DFT results

Task: estimate the r2SCAN result for TiMn2Ni4Al [P4/mmm].
Answer: volume 12.4 Å³/atom